When Mn3Al3Si2N8 in P3m1 is calculated with r²SCAN, the theoretical band gap E_g is 0.48 eV.

We ran r²SCAN with spin-orbit coupling on In2BiAs2 in P-6m2 and found that its average band spin splitting at the Fermi energy calculated with r2SCAN is 267 meV.

When Ho3AsSeS in Imm2 is calculated with r²SCAN+rVV10, the bulk modulus is 95 GPa.

When Ba6SrZr(BO3)6 in R-3 is calculated with HSE, the maximum phonon frequency ω_max at Γ (HSE06, no NAC) is 1341 cm-1, the band strength A of the most intense infrared absorption with the HSE06 hybrid functional is 6860 km/mol per formula unit, the total IR intensity per unit volume (HSE06) is 56.12 km/mol per Å³ and the HSE06 intensity of the strongest IR band as a share of the total IR intensity is 26 %.